MACE-MPA-0 (machine-learned potential) run on Al5In2AsSb4P2 (space group Cm, #8), uniaxial strain ∥ [100]: +1% finished: E(ε) − E(0) = 0.417 meV atom⁻¹, longitudinal stress in uniaxial tension (+) or compression (−) = 0.496 GPa
CHGNet 0.3.0 (machine-learned potential) run on C, sheet, -2.4% biaxial strain in its plane finished: E(ε) − E(0) = 42.67 meV atom⁻¹, avg. in-plane σ_2D (tension > 0) = -11.44 N/m
rigid-ion Morse (force field) run on Cu2O (space group Pn-3m), +1.2% biaxial strain in the (001) plane finished: E(ε) − E(0) = -0.305 meV atom⁻¹, avg. in-plane stress (+ = tension) = -0.322 GPa
GFN1-xTB (tight binding) run on ordered AlP0.5As0.5 (space group R3m, #160), (0001) biaxial strain, ε = +3% finished: E(ε) − E(0) = 16.24 meV atom⁻¹, avg. in-plane stress (+ = tension) = 3.842 GPa
LDA+U run on marcasite-type FeSe2, (010) biaxial strain, ε = +1% finished: E(ε) − E(0) = 2.840 meV atom⁻¹, avg. in-plane stress (+ = tension) = 2.931 GPa
MACE-MPA-0 (machine-learned potential) run on Ti4NbZr3Si8 (space group Pmm2, #25), (001) biaxial strain, ε = +0.8% finished: E(ε) − E(0) = 1.768 meV atom⁻¹, avg. in-plane stress (+ = tension) = 2.151 GPa
SevenNet-0 (machine-learned potential) run on NiCoSi4 (space group P4/mmm, #123), uniaxial strain ∥ [100]: +1.5% finished: E(ε) − E(0) = 0.614 meV atom⁻¹, longitudinal stress in uniaxial tension (+) or compression (−) = 1.031 GPa
MACE-MPA-0 (machine-learned potential) run on AlBN2 (space group P3m1, #156), (0001) biaxial strain, ε = -1.2% finished: E(ε) − E(0) = 4.018 meV atom⁻¹, avg. in-plane stress (+ = tension) = -6.579 GPa